## aqueous [Zn(H2PO2)(H2O)5]⁺, octahedral, singlet, ligand bound by 1 O; ligand, in any protonation state: hypophosphite
B3LYP-D4/C-PCM with no outer waters results
largest harmonic wavenumber: 3830 cm-1

## bare monoclinic HfO2(001), etch step *HfCl + HCl(g) → *HfCl-Cl + H (on 1 O) (HCl splitting its H-Cl bond; once the site has reacted with 1 HCl), 1.06 nm² cell
ωB97M-V//r²SCAN+rVV10 results
remark: not checked against measurements; the surface is metastable, as it has a lower form
intrinsic activation energy (relative to the adsorbed reactant): 0.13 eV
apparent activation barrier relative to the separated reactants: -0.17 eV
reverse activation energy: 1.00 eV
overall activation barrier (maximum energy increase from any state to a subsequent one): 0.13 eV